Computed values

* NbVO5 in P4/nmm, No. 129: DFT (r2SCAN) (remark: doubtful) average electron effective mass 0.98 m_0
* NaCu2VS4 in P-42m, No. 111: DFT-PBEsol average electron effective mass 2.74 m_0
* carbon ditelluride in Pbcn, No. 60: HSE06+D3 (remark: doubtful) average electron effective mass 0.74 m_0
* Cd2Zn3SSe4 in R3m, No. 160: PBEsol+D3(BJ) average electron effective mass 0.10 m_0
* CsInMo2O8 in P-3m1, No. 164, +2.4% uniaxial deformation along [11-20]: DFT-PBEsol (remark: doubtful) average electron effective mass 2.54 m_0
* silicon(IV) chloride in I-43m, No. 217, at 1 gigapascals: PBEsol+D3(BJ) average electron effective mass 3.34 m_0
* K2I3Br in C2/m: PBEsol+D3(BJ) average electron effective mass 0.56 m_0
* NaYCl2Br2 in R3m, No. 160: DFT (r2SCAN) average electron effective mass 1.70 m_0
* triclinic CaGe2O5: MGGAC average electron effective mass 0.36 m_0
* MgHg2Zn2Se5 in I-4m2, No. 119: DFT (r2SCAN) average electron effective mass 0.09 m_0
* CaMgSn2P4 in I-4, No. 82: hybrid DFT (HSE06) average electron effective mass 0.19 m_0
* Pb2BiNbO6 in C2/m: DFT (r2SCAN) average electron effective mass 0.46 m_0
* disodium disulfide in Cmce, No. 64: DFT (r2SCAN) (remark: doubtful: it relaxed to a cell whose proportions differ from the given one's by over 8%) average electron effective mass 0.63 m_0
* Cs4Ag2AsBi in Amm2: DFT (r2SCAN) average electron effective mass 0.28 m_0
* CsO2Cl in Cmcm, No. 63, biaxially strained by +3% in the (100) plane, cell otherwise fixed: DFT-PBEsol average electron effective mass 0.86 m_0